## gaseous ZrCp, name: (cyclopentadienyl)zirconium
B2GP-PLYP-D3(BJ)//ωB97X-D3(BJ) results
remark: not checked against measurements; a ground state's spin is unsure
vertical ionization energy: 5.32 eV
adiabatic ionisation potential (AIP): 5.32 eV
VEA: 0.64 eV
adiabatic electron affinity: 0.67 eV

## gaseous ZnEt2(NH3), name: amminediethylzinc
r2SCAN-D4//ωB97X-D3(BJ) results
remark: not checked against measurements
vertical ionization energy: 7.56 eV
adiabatic ionisation potential (AIP): 6.91 eV

## gaseous Ru(allyl)Br, name: (allyl)bromoruthenium
ωB97M-V//ωB97X-D3(BJ) results
remark: not checked against measurements
vertical ionization energy: 8.23 eV
VEA: 1.68 eV
adiabatic electron affinity: 1.80 eV
VDE (anion): 1.88 eV

## gaseous InHCl, name: chlorohydridoindium
ωB97M-V//ωB97X-D3(BJ) results
remark: not checked against measurements
vertical ionization energy: 8.42 eV
adiabatic ionisation potential (AIP): 7.35 eV
VEA: 1.70 eV
adiabatic electron affinity: 2.19 eV
VDE (anion): 2.51 eV

## gaseous HfCl3(NiPr2), name: trichloro(diisopropylamido)hafnium
ωB97M-V//ωB97X-D3(BJ) results
remark: not checked against measurements
vertical ionization energy: 8.74 eV
adiabatic ionisation potential (AIP): 8.23 eV
adiabatic electron affinity: 0.61 eV
VDE (anion): 1.58 eV

## gaseous IrO4, name: iridium tetroxide
B2GP-PLYP-D3(BJ)//ωB97X-D3(BJ) results
remark: not checked against measurements; the double hybrid and the other functionals disagree
vertical ionization energy: 9.08 eV

## gaseous LuS, name: lutetium monosulfide
CCSD(T)//ωB97X-D3(BJ) results
remark: not checked against measurements
vertical ionization energy: 6.79 eV
adiabatic ionisation potential (AIP): 6.84 eV
VEA: 1.87 eV
adiabatic electron affinity: 1.98 eV
VDE (anion): 1.97 eV

## gaseous SnH2(CF3), name: dihydrido(trifluoromethyl)tin
r2SCAN-D4//ωB97X-D3(BJ) results
remark: not checked against measurements
vertical ionization energy: 8.95 eV
adiabatic ionisation potential (AIP): 8.08 eV
VEA: 1.82 eV
adiabatic electron affinity: 2.55 eV
VDE (anion): 3.01 eV

## gaseous GaCl2(OCH2CF3), name: dichloro(2,2,2-trifluoroethoxo)gallium
B2GP-PLYP-D3(BJ)//ωB97X-D3(BJ) results
remark: not checked against measurements
vertical ionization energy: 11.35 eV
adiabatic ionisation potential (AIP): 10.43 eV
adiabatic electron affinity: 1.84 eV
VDE (anion): 3.54 eV

## gaseous SnMe3Et, name: ethyltrimethyltin
B2GP-PLYP-D3(BJ)//ωB97X-D3(BJ) results
remark: not checked against measurements
vertical ionization energy: 9.09 eV
adiabatic ionisation potential (AIP): 8.09 eV

## gaseous Ru(CO)2(PF3), name: dicarbonyl(trifluorophosphine)ruthenium
PBE0-D3(BJ)//ωB97X-D3(BJ) results
remark: not checked against measurements
vertical ionization energy: 8.07 eV
adiabatic ionisation potential (AIP): 7.34 eV
VEA: 1.64 eV
adiabatic electron affinity: 2.06 eV
VDE (anion): 2.54 eV

## gaseous GeCl4(NH3), name: amminetetrachlorogermanium
PBE0-D3(BJ)//ωB97X-D3(BJ) results
remark: not checked against measurements
vertical ionization energy: 10.48 eV
VEA: 0.74 eV
AEA (anion consists of loosely bound fragments): 2.06 eV
vertical detachment energy of the anion (weakly bound fragments): 3.68 eV

## gaseous HfF2Cl2, name: dichlorodifluorohafnium
B2GP-PLYP-D3(BJ)//ωB97X-D3(BJ) results
remark: not checked against measurements
vertical ionization energy: 12.20 eV
adiabatic ionisation potential (AIP): 11.58 eV
adiabatic electron affinity: 0.79 eV
VDE (anion): 2.30 eV

## gaseous MoCp2(OH)2, name: bis(cyclopentadienyl)dihydroxomolybdenum
PBE0-D3(BJ)//ωB97X-D3(BJ) results
remark: not checked against measurements
vertical ionization energy: 6.39 eV
adiabatic ionisation potential (AIP): 6.05 eV

## gaseous Li(OH), name: hydroxolithium
r2SCAN-D4//ωB97X-D3(BJ) results
remark: not checked against measurements
vertical ionization energy: 9.10 eV
adiabatic ionisation potential (AIP): 8.61 eV
VEA: 0.22 eV

## gaseous IrCp(N2), name: (cyclopentadienyl)(dinitrogen)iridium
ωB97M-V//ωB97X-D3(BJ) results
remark: not checked against measurements
vertical ionization energy: 6.75 eV
adiabatic ionisation potential (AIP): 6.56 eV
VEA: 0.90 eV
adiabatic electron affinity: 1.13 eV
VDE (anion): 1.26 eV

## gaseous RhF6, name: rhodium hexafluoride
r2SCAN-D4//ωB97X-D3(BJ) results
remark: not checked against measurements
vertical ionization energy: 13.48 eV
AIE (cation is a loosely bound fragment complex): 14.72 eV
VEA: 5.45 eV
adiabatic electron affinity: 5.77 eV
VDE (anion): 5.80 eV

## gaseous GeBrI2, name: bromodiiodogermyl radical
r2SCAN-D4//ωB97X-D3(BJ) results
remark: not checked against measurements
vertical ionization energy: 8.47 eV
adiabatic ionisation potential (AIP): 7.83 eV
adiabatic electron affinity: 3.66 eV

## gaseous InMe2(OAc), name: (acetato)dimethylindium
ωB97M-V//ωB97X-D3(BJ) results
remark: not checked against measurements
vertical ionization energy: 9.70 eV
adiabatic ionisation potential (AIP): 8.65 eV
adiabatic EA with rearrangement of the anion: 0.21 eV
vertical detachment energy (VDE) of the structurally rearranged anion: 1.77 eV

## gaseous PHBr2, name: dibromophosphine
r2SCAN-D4//ωB97X-D3(BJ) results
remark: this method's mean absolute error is over its lab check's limit
vertical ionization energy: 9.52 eV

## gaseous BrCN, name: cyanogen bromide
ωB97M-V//ωB97X-D3(BJ) results
vertical ionization energy: 11.76 eV
adiabatic ionisation potential (AIP): 11.65 eV

## gaseous IrMeCl, name: chloro(methyl)iridium
ωB97M-V//ωB97X-D3(BJ) results
remark: not checked against measurements; a ground state's spin is unsure; not a one-electron transition, so may not be a spectrum's first strong band
vertical ionization energy: 8.77 eV

## gaseous Zn(CF3), name: (trifluoromethyl)zinc
B2GP-PLYP-D3(BJ)//ωB97X-D3(BJ) results
remark: not checked against measurements
vertical ionization energy: 8.54 eV
adiabatic ionisation potential (AIP): 8.22 eV
VEA: 1.49 eV
adiabatic electron affinity: 1.73 eV
VDE (anion): 2.09 eV

## gaseous RuFCl, name: chlorofluororuthenium
B2GP-PLYP-D3(BJ)//ωB97X-D3(BJ) results
remark: not checked against measurements
vertical ionization energy: 10.35 eV
adiabatic ionisation potential (AIP): 10.06 eV
VEA: 2.25 eV
adiabatic electron affinity: 2.33 eV
VDE (anion): 2.42 eV

## gaseous InMe(dmp), name: (3-dimethylaminopropyl)(methyl)indium
r2SCAN-D4//ωB97X-D3(BJ) results
remark: not checked against measurements
vertical ionization energy: 5.92 eV
adiabatic ionisation potential (AIP): 4.97 eV
VEA: 0.25 eV
adiabatic electron affinity: 0.81 eV
VDE (anion): 1.12 eV

## gaseous SnMeF, name: fluoro(methyl)tin
CCSD(T)//ωB97X-D3(BJ) results
remark: not checked against measurements
vertical ionization energy: 9.01 eV
adiabatic ionisation potential (AIP): 8.73 eV
VEA: 0.80 eV
adiabatic electron affinity: 0.91 eV
VDE (anion): 0.98 eV

## gaseous AsClBr, name: bromochloroarsenic
B2GP-PLYP-D3(BJ)//ωB97X-D3(BJ) results
remark: not checked against measurements
vertical ionization energy: 8.56 eV
adiabatic ionisation potential (AIP): 8.47 eV
VEA: 1.54 eV

## gaseous IrCl2Br2, name: dibromodichloroiridium
ωB97M-V//ωB97X-D3(BJ) results
remark: not checked against measurements; a ground state's spin is unsure; spin-contaminated
vertical ionization energy: 9.48 eV
VEA: 3.67 eV

## gaseous OsBr, name: osmium monobromide
r2SCAN-D4//ωB97X-D3(BJ) results
remark: not checked against measurements; includes a large, rough spin-orbit shift
vertical ionization energy: 8.46 eV
adiabatic ionisation potential (AIP): 8.45 eV
VEA: 1.65 eV
adiabatic electron affinity: 1.84 eV

## gaseous FeO, name: iron monoxide
r2SCAN-D4//ωB97X-D3(BJ) results
remark: the double hybrid and the other functionals disagree
vertical ionization energy: 8.70 eV
adiabatic ionisation potential (AIP): 8.70 eV

## gaseous MnMe(CO)2, name: dicarbonyl(methyl)manganese
CCSD(T)//ωB97X-D3(BJ) results
remark: not checked against measurements
vertical ionization energy: 6.71 eV
adiabatic ionisation potential (AIP): 6.24 eV
VEA: 0.77 eV
adiabatic electron affinity: 1.35 eV

## gaseous Mn(O2CH), name: (formato)manganese
PBE0-D3(BJ)//ωB97X-D3(BJ) results
remark: not checked against measurements
vertical ionization energy: 7.56 eV
adiabatic ionisation potential (AIP): 7.34 eV
VEA: 0.65 eV
adiabatic electron affinity: 0.76 eV
VDE (anion): 1.09 eV